Calculated properties

We ran r²SCAN on a Zn atom (bonded to 4 O; to 3 O without the defect; 3.22 Å from the defect) at an O vacancy (charge 0; the missing O was bonded to 2 In and 1 Ga; nearest metals Ga at 1.1 Å, In at 2.0 Å, In at 3.0 Å, Zn at 3.2 Å and In at 3.6 Å) in amorphous InGaZnO4 quenched at 270 K/ps (remark: not checked against measurements; a learned potential made the glass; includes a lasting rearrangement of the glass; with the core hole its sign may differ) and found that its ΔEB(Zn 1s, initial state) with respect to the pristine-film Zn average is -0.07 eV and its initial-state Zn 1s core-level shift (CLS) from the same atom's binding energy in the pristine structure is -0.77 eV.